Simulation summary

harmonic transition-state theory on r2SCAN+rVV10//rev-vdW-DF2 run on the reaction Co(CO)3(NO)* → Co(CO)2(NO)* + CO* on Si-terminated CoSi2(111) precovered with 5.4 CH3 per nm², 1.12 nm² cell (remark: the same calculation in rev-vdW-DF2 missed its lab check on clean surfaces' barriers; the surface itself rearranges; may be too fast, as any rise to the separated fragments isn't counted) finished: log10 of the forward rate constant in s⁻¹ (200 °C) = 3.2, log10 of the forward rate constant in s⁻¹ (300 °C) = 4.8, log10 of the forward rate constant in s⁻¹ (400 °C) = 5.9
RPBE//rev-vdW-DF2 run on the reaction MoBr4* → MoBr3* + Br* on Si-terminated tetragonal MoSi2(112) precovered with 16.9 Si per nm², 1.24 nm² cell (remark: the layer has a lower arrangement that the search missed; the saddle has no imaginary mode on a rigid slab; the surface itself rearranges; counts from the reactant's rearranged layer; the clean surface's value is doubtful) finished: energy of the transition state less that on the clean surface, both relative to the gas = 0.31 eV
r2SCAN meta-GGA run on oxygen vacancy near the interface between Al₂O₃ and As-terminated GaAs(001), interface 1 (upper GaAs(001), As-terminated, against Al₂O₃) + 4.0 Å into a-Al₂O₃, site with 3 bonded Al (remark: one site in one model; one charge is only metastable; not converged with the cell's size; a lower structure may be missing; the same calculation in HSE06 missed its lab check) finished: transition level above valence band of GaAs (+2/0) = -0.07 eV
RPBE//rev-vdW-DF2 run on CH₄(ads) → CH₃(ads) + H(ads) on the Ir(100) surface finished: energy of the transition state relative to the gas-phase reactant = 0.75 eV
HSE06 on r2SCAN geometries run on gallium zinc oxide (amorphous, 1 Ga per 5 Zn), Zn atom (bonded to 4 O; 4.00 Å from the defect) at an O vacancy holding two H (charge 0; as two H on metals; the missing O was bonded to 1 Ga and 3 Zn; nearest metals Zn at 1.6 Å, Ga at 2.0 Å, Zn at 2.2 Å, Zn at 2.3 Å and Ga at 3.3 Å) (remark: such values missed their lab check; a learned potential made the glass) finished: quadrupole coupling C_Q of ⁶⁷Zn = -22.9 MHz
r2SCAN+rVV10 run on amorphous ZrSiO4, one N2 molecule, at one cell's bottleneck, centred 1.91 Å from the nearest atom of the undisturbed glass, closest contact N to O 2.21 Å, at the transition state (remark: a learned potential made the glass; bonds of the glass change; what the saddle joins is unconfirmed; the barrier is only a lower bound for its path) finished: Bader charge of the molecule = -0.17 e, bond length in the molecule = 1.118 Å, largest displacement of an atom of the glass = 1.99 Å, strain energy of the glass = 1.19 eV, strain energy that stays once the gas is removed = 0.18 eV
r2SCAN with a full core hole run on gallium zinc oxide (amorphous, 1 Ga per 2 Zn), O atom (neighbours Ga at 1.87 Å (which has 4 O), Zn at 2.00 Å (4 O), Zn at 2.05 Å (4 O), Zn at 2.13 Å (4 O)), quenched, defect-free, sample ID 7, 1 eV broadening applied, energy calibrant: measured ZnO peak (remark: not checked against measurements; a learned potential made the glass) finished: peak cross-section of the O K-edge absorption (1st of 3 peaks) = 1.17 Mb, peak cross-section of the O K-edge absorption (2nd of 3 peaks) = 0.85 Mb, peak cross-section of the O K-edge absorption (3rd of 3 peaks) = 0.47 Mb
LAK on r2SCAN geometries run on gallium zinc oxide (amorphous, 2 Ga per 1 Zn), Ga atom (neighbours O at 1.84, 1.84, 1.90 and 2.00 Å; nearest metal Zn at 2.80 Å; 2.71 Å from the defect) at an O vacancy (charge +1; the missing O was bonded to 2 Ga and 1 Zn; nearest metals Ga at 1.9 Å, Zn at 2.2 Å, Ga at 2.7 Å, Ga at 3.1 Å and Ga at 3.3 Å) (remark: a learned potential made the glass; this form is never the stable one in HSE06) finished: net s spin on the atom (in its PAW sphere) = 0.002 electrons, net p spin on the atom (in its PAW sphere) = -0.002 electrons, net d spin on the atom (in its PAW sphere) = 0.000 electrons
r2SCAN meta-GGA run on an extra Rh atom in amorphous Na2Si2O5, charge 0, mean over cells (remark: a learned potential made the glass) finished: Bader charge of Rh (at the transition state of migration) = -0.01 e, net spin moment (at the transition state of migration) = 1 μB, distance from Rh to its nearest atom (at the transition state of migration) = 2.20 Å, strain energy of the glass (at the transition state of migration) = 0.69 eV
r2SCAN+rVV10 run on 6-cation-layer rutile (P42/mnm) TiO₂(110) slab in vacuum, 1 Ce_Ti in a bare 2×1 cell of 38 Å², dopants in the first subsurface cation layer (remark: not checked against measurements) finished: solution energy (taking up fluorite CeO2 and giving off rutile TiO2) = 2.112 eV per Ce, change on doping in the vacuum-level step (face near the dopants minus far face) = 0.40 eV
HSE06 hybrid DFT run on AlN, calcium–scandium defect pair (CaAl–ScAl), charge 0, spin 1/2, about C1 symmetry, nucleus: Al with 4 N at 1.86 to 1.90 Å, 1.9 Å from the atom with the most spin (remark: the isotropic part lacks core polarization) finished: principal ²⁷Al hyperfine value (smallest in size) = -25.8 MHz, principal ²⁷Al hyperfine value (middle in size) = -27.9 MHz, principal ²⁷Al hyperfine value (largest in size) = -28.7 MHz
r2SCAN+rVV10 run on bare (100) surface of Si₀.₅Ge₀.₅, p(2×2) reconstructed with tilted dimers, etch step XeF2(g) → F (on 1 Si) + XeF (on 1 Ge) (XeF2 breaking its Xe-F bond), periodic slab with a lateral area of 1.22 nm² (remark: not checked against measurements; one random arrangement of the alloy) finished: reaction energy (from the separated reactants to the product) = -4.16 eV
r2SCAN+rVV10 run on short-circuited NbN(111)/Hf₀.₅Zr₀.₅O₂(001)/NbN(111) capacitor with a polar Pca2_1 film and Nb-terminated electrodes, 8 cation planes thick, ordered alloy, rock-salt NbN strained to fit the film, abrupt single-domain model, polarization counted from cubic fluorite, polarized from bottom to top, with one O moved from the film's outermost layer into the electrode at the bottom interface, one per 79 Å², neutral cell, planes counted from the interface that the polarization points away from (remark: not checked against measurements; an electrode reconstructed; the defect may be spread over several sites) finished: density of states at the Fermi level in cation plane 1 = 0.21 per eV per cation, density of states at the Fermi level in cation plane 2 = 0.018 per eV per cation, density of states at the Fermi level in cation plane 3 = 0.0020 per eV per cation, density of states at the Fermi level in cation plane 4 = 0.00056 per eV per cation, density of states at the Fermi level in cation plane 5 = 0.0018 per eV per cation, density of states at the Fermi level in cation plane 6 = 0.019 per eV per cation
LAK on r2SCAN+rVV10 geometries run on vanadium-doped 2H-MoTe₂ (P63/mmc) at a doping level of 4.1×10²⁰ atoms/cm³ (3.12% Mo-site substitution), bulk layered compound, periodic impurities in the neutral charge state, lattice vectors from r2SCAN+rVV10 before doping, SOC off (remark: not checked against measurements) finished: shift on doping of the lowest level into which the valence band edge splits (minority spin) = -0.251 eV, spectral weight of the lowest level into which the valence band edge splits (minority spin) = 8 %, shift on doping of the second-lowest level into which the valence band edge splits (minority spin) = 0.065 eV, spectral weight of the second-lowest level into which the valence band edge splits (minority spin) = 90 %
PW6B95-D3(BJ)//ωB97X-D3(BJ) run on protolysis reaction RhF₆(g) + (CH₃)₂NNH₂(g) → Rh(CH₃N(CH₃)NH)F₅(g) + HF(g) (remark: the same calculation in ωB97M-V missed its lab check on transition metals' reaction enthalpies; a species has a lower, rearranged form) finished: reaction enthalpy at 298 K = -401.1 kJ/mol
HSE06 hybrid DFT run on 4H-CSi, aluminum–chlorine defect pair (AlSi–ClC), energetically preferred configuration in each charge state (remark: not checked against measurements) finished: change in formation energy at a hydrostatic volume change of -1.5% (charge +2, Fermi level at the valence band top) = 272 meV, change in formation energy at a hydrostatic volume change of +1.5% (charge +2, Fermi level at the valence band top) = -269 meV, change in formation energy at -2% biaxial strain in the (001) plane (charge +2, Fermi level at the valence band top) = 938 meV, change in formation energy at +2% biaxial strain in the (001) plane (charge +2, Fermi level at the valence band top) = -588 meV, change in formation energy at -1% strain under uniaxial stress along [100] in the most favourable orientation (charge +2, Fermi level at the valence band top) = 286 meV, change in formation energy at +1% strain under uniaxial stress along [100] in the most favourable orientation (charge +2, Fermi level at the valence band top) = -84 meV